According to hybrid DFT (HSE06), a boron interstitial in cubic BN (charge +2, spin 1/2, about C3v symmetry, nucleus: B with 4 N at 1.53 to 1.60 Å, 2.33 Å from the atom with the most spin, mean of 3 alike) (remark: this charge is never the stable one; in a test radical the isotropic part was over 25% off the all-electron value) has a principal ¹¹B hyperfine value (smallest in size) of 18.5 MHz, a principal ¹¹B hyperfine value (middle in size) of 20.3 MHz, a principal ¹¹B hyperfine value (largest in size) of 27.0 MHz and a core-polarization part of the isotropic ¹¹B hyperfine coupling of -1.92 MHz.